First-principles data

* HfZrAu2Ge4 (P4mm, no. 99): AM05 density of electronic states g(E) within roughly 0.4 eV on either side of the Fermi level 0.434 states/eV per atom
* Mg2RhIn3 (Pmma): HSE06 density of electronic states g(E) within roughly 0.4 eV on either side of the Fermi level 0.276 states/eV per atom
* Rh2ZnGe (P4/mmm, no. 123): r2SCAN+rVV10 density of electronic states g(E) within roughly 0.4 eV on either side of the Fermi level 0.385 states/eV per atom
* Sc2NiAl8 (P4/mmm): r2SCAN density of electronic states g(E) within roughly 0.4 eV on either side of the Fermi level 0.303 states/eV per atom
* Ca3InNSb2 (Immm, no. 71), tellurium atom occupying an antimony lattice site (TeSb), 1 out of 10: LDA density of electronic states g(E) within roughly 0.4 eV on either side of the Fermi level 0.144 states/eV per atom
* LaNi6Ge4 (P-6m2, no. 187), zinc atom occupying a germanium lattice site (ZnGe) (9-fold site), 1 out of 12: r2SCAN+SOC density of electronic states g(E) within roughly 0.4 eV on either side of the Fermi level 0.567 states/eV per atom
* W2TiMoTe8 (Pmm2, no. 25), bismuth atom occupying a titanium lattice site (BiTi), 1 out of 4: r2SCAN density of electronic states g(E) within roughly 0.4 eV on either side of the Fermi level 0.364 states/eV per atom
* CsMnAs (P4/nmm, no. 129), aluminum atom occupying a manganese lattice site (AlMn), 1 out of 8: PBEsol (remark: doubtful: the cell's symmetry or starting geometry may have kept it from a lower structure) density of electronic states g(E) within roughly 0.4 eV on either side of the Fermi level 0.372 states/eV per atom, spin polarisation in the vicinity of the Fermi level 9.02 %, total magnetic moment per cell 5.059 μ_B
* Y2BiTe (R-3m, no. 166), neutral tellurium monovacancy (VTe), cell size N_atoms = 28: HSE06 density of electronic states g(E) within roughly 0.4 eV on either side of the Fermi level 0.374 states/eV per atom
* Zr6AlO (R-3): LDA density of electronic states g(E) within roughly 0.4 eV on either side of the Fermi level 0.942 states/eV per atom
* NbCu2Ga (P4/mmm, no. 123): BEEF-vdW density of electronic states g(E) within roughly 0.4 eV on either side of the Fermi level 0.537 states/eV per atom
* Sr4Pd5Zn3 (P-6m2, no. 187), neutral zinc monovacancy (VZn) (site 1 of 2), cell size N_atoms = 36: r2SCAN density of electronic states g(E) within roughly 0.4 eV on either side of the Fermi level 0.358 states/eV per atom